Calculated properties

With r2SCAN+rVV10, we obtain for BaLaAgSeS2 (Cmcm) a linear pressure coefficient of E_g of -3.0 meV/GPa, a calculated band-gap deformation potential dE_g/d ln V of 0.13 eV, a calculated volume deformation potential of the minimum direct band gap of -0.22 eV and a hydrostatic bulk modulus of 44.6 GPa. Calculations on NaScGe2O6 (C2/c) with DFT (r2SCAN) yield an elastic stiffness C46 of 4.1 GPa. With r2SCAN+rVV10, we obtain for Ag2SnTeSe2 (Cmc2_1) an average Bader volume of Ag of 24.3 Å3, an average Bader volume of Sn of 23.7 Å3, an average Bader volume of Te of 39.5 Å3 and an average Bader volume of Se of 31.6 Å3. With r2SCAN+rVV10, we obtain for Mn(O2)F4 (P-1) a plasma energy ħω_p of 0.90 eV, an rms band velocity at the Fermi level of 1.14 ×10⁵ m/s, a ρλ of 77.4 ×10⁻¹⁶ Ω m², a minimum plasma frequency of 0.12 eV, a highest plasma frequency ω_p in any direction of 1.51 eV and a resistivity–mean free path product along the best axis of 29.1 ×10⁻¹⁶ Ω m². With r2SCAN+rVV10, we obtain for Sr8Pd2N (C2/m) a heat of formation of -0.39 eV/atom. Calculations on Sc3TaAl8 (R3m) with DFT (r2SCAN) yield an Im ε_inter at ħω = 0.5 eV of 52, an Im ε_inter at ħω = 0.75 eV of 45, an Im ε_inter at ħω = 1 eV of 33, an Im ε_inter at ħω = 1.25 eV of 36, an Im ε_inter at ħω = 1.5 eV of 37 and an Im ε_inter at ħω = 2 eV of 32. Calculations on Ni4Cu5 (I4/mmm) with DFT (r2SCAN) yield a reflectance at a wavelength of 450 nm of 58 %, a reflectance at a wavelength of 550 nm of 60 %, a reflectance at a wavelength of 633 nm of 64 % and a reflectance at a wavelength of 650 nm of 66 %. Calculations on Lu2NBr3 (C2/m) with hybrid DFT (HSE06) yield a calculated bandgap energy of 2.89 eV. Calculations on Co2MnSn (P4/mmm) with DFT (r2SCAN) yield a Co-projected spin moment magnitude from a calculation with spin-orbit coupling of 1.03 μ_B, a Mn-projected spin moment magnitude from a calculation with spin-orbit coupling of 3.43 μ_B and a total spin magnetization with SOC of 5.13 μB per formula unit. Calculations on La6In2NF (Fm-3m) with r2SCAN+rVV10 yield a free-carrier plasma energy without interband screening of 3.05 eV, a position of the lowest plasmon resonance of 8.24 eV, a plasmonic FOM (−Re ε/Im ε) at 633 nm of 0.44, a percentage of solar radiation absorbed by an opaque slab of 42 %, a visible transmittance T_vis at a film thickness of 10 nm of 28 % and a mean imaginary part of the interband dielectric function from 800 to 2500 nm of 29. With DFT (r2SCAN), we obtain for Pd2Pt4In2B (I4/mmm) an Im ε_inter at ħω = 0.5 eV of 19, an Im ε_inter at ħω = 0.75 eV of 23, an Im ε_inter at ħω = 1 eV of 35, an Im ε_inter at ħω = 1.25 eV of 39, an Im ε_inter at ħω = 1.5 eV of 38 and an Im ε_inter at ħω = 2 eV of 25. Calculations on ScPd5P (P4/mmm) with DFT (r2SCAN) yield an Im ε_inter at ħω = 3 eV of 13 and an Im ε_inter at ħω = 5 eV of 9.8. With r2SCAN+rVV10, we obtain for PbNpBr6 (R-3) a nearest-neighbour Np–Br distance of 2.76 Å and a nearest-neighbour Pb–Br distance of 3.02 Å. Calculations on RhAu2Zn8 (C2/m) with DFT (r2SCAN) yield a V_zz(Rh) of -5.33 ×10²¹ V/m² and a η of the EFG at Rh of 0.14. Calculations on MnP2O8 (C2/c) with r2SCAN+U yield a shortest O–O distance of 1.47 Å, a nearest-neighbour P–O distance of 1.51 Å and a nearest-neighbour Mn–O distance of 1.87 Å. Calculations on MnCr2TiO6 (R3) with r2SCAN+U yield an electron effective mass m* of 5.70 mₑ. With r2SCAN+rVV10, we obtain for Y5ZrBi6 (C2/m) a CIELAB lightness L* of 72, an a* of 1, a CIELAB b* of 0.00 and a CIELAB chroma C* of 1. With DFT (r2SCAN), we obtain for La2RhZn2 (C2/m) a heat of formation of -0.55 eV/atom. Calculations on ZrTi2PtN (P4/mmm) with DFT (r2SCAN) yield an Im ε_inter at ħω = 0.5 eV of 38, an Im ε_inter at ħω = 0.75 eV of 33, an Im ε_inter at ħω = 1 eV of 31, an Im ε_inter at ħω = 1.25 eV of 28, an Im ε_inter at ħω = 1.5 eV of 25 and an Im ε_inter at ħω = 2 eV of 17. With DFT (r2SCAN), we obtain for WFe2Zn (Fm-3m) a mean atomic volume of 12.9 A^3/atom. With r2SCAN+U, we obtain for Co3O2(BO3) ludwigite a linear pressure coefficient of E_g of -0.6 meV/GPa, a calculated band-gap deformation potential dE_g/d ln V of 0.11 eV, a calculated volume deformation potential of the minimum direct band gap of 0.11 eV, a logarithmic volume derivative of the magnetic moment of 0.50 and a hydrostatic bulk modulus of 187 GPa. With DFT (r2SCAN), we obtain for Sc2Ni2Zn (C2/c) an average Bader volume of Sc of 11.6 Å3, an average Bader volume of Ni of 18.6 Å3 and an average Bader volume of Zn of 18.1 Å3. Calculations on Na2Pb3NpS6 (C2/m) with r2SCAN+rVV10 yield an electron density-of-states effective mass of 5.4 mₑ, a conduction band effective density of states N_c at room temperature of 3.1e+20 per cm³, a separation between the lowest conduction band and the next one of the same spin of 0.00 eV, an effective mass (holes) of 1.4 mₑ, a m*_DOS,h of 1.6 mₑ and a valence-band effective DOS at room temperature of 5e+19 per cm³. Calculations on TiV5Mo4 (P4/mmm) with DFT (r2SCAN) yield a CIELAB lightness L* of 81, an a* of -2, a CIELAB b* of 4 and a CIELAB chroma C* of 4.